Calculations on hexagonal Hf1 Ru11 in #189 with r2SCAN yield a volume of 14.0 Å³ per atom.